Calculated properties

PET-OMAD-S (machine-learned potential) predicts that ZrAuZn2 (Fm-3m) has a lowest optical phonon at the zone centre (negative if imaginary) of 99.88 cm⁻¹. PET-OMAD-S (machine-learned potential) gives Ti2TaGe6 (C222) a lowest optical phonon at the zone centre (negative if imaginary) of 90.49 cm⁻¹. PBEsol predicts that IrCo4Al5 (Cmmm) has a lowest optical phonon at the zone centre (negative if imaginary) of 95.37 cm⁻¹. PBEsol predicts that HfSn2GeO8 (Immm) has a lowest optical phonon at the zone centre (negative if imaginary) of 66.10 cm⁻¹, a mean electronic relative permittivity of 4.646 and a long-wavelength refractive index (mean over directions) of 2.155. rVV10 gives NbNi2Te2Se (P21/m) a lowest optical phonon at the zone centre (negative if imaginary) of 49.65 cm⁻¹. PBEsol gives Pd4Ag3Ga (I4/mmm) a lowest optical phonon at the zone centre (negative if imaginary) of 98.48 cm⁻¹. EAM (force field) predicts that Ag5Cu3 (I4mm) has a lowest optical phonon at the zone centre (negative if imaginary) of 86.04 cm⁻¹. PET-OMAD-S (machine-learned potential) predicts that ordered PbS0.25Se0.75 (P21/m) has a lowest optical phonon at the zone centre (negative if imaginary) of 23.47 cm⁻¹. MACE-MPA-0 (machine-learned potential) gives Zr2PtGe (P21/m) a lowest optical phonon at the zone centre (negative if imaginary) of 68.23 cm⁻¹. PBEsol predicts that CsMgBi (P4/nmm) has a lowest optical phonon at the zone centre (negative if imaginary) of 46.20 cm⁻¹. PBEsol predicts that ordered Cs0.5Rb0.5CdP (P-3m1) has a lowest optical phonon at the zone centre (negative if imaginary) of 43.36 cm⁻¹. SevenNet-0 (machine-learned potential) gives TaNb6 (I4/mmm) a lowest optical phonon at the zone centre (negative if imaginary) of 37.55 cm⁻¹. PBEsol predicts that PdNiIn2Bi (P3m1) has a lowest optical phonon at the zone centre (negative if imaginary) of 65.00 cm⁻¹. SevenNet-l3i5 (machine-learned potential) gives ordered Hg0.5Zn0.5S0.25Te0.75 (Cm) a lowest optical phonon at the zone centre (negative if imaginary) of 18.80 cm⁻¹. rVV10 gives BiSbSeTe2 (Cm) a lowest optical phonon at the zone centre (negative if imaginary) of 35.68 cm⁻¹. PBEsol gives Rh2PdSi2 (P4/mbm) a lowest optical phonon at the zone centre (negative if imaginary) of 48.81 cm⁻¹.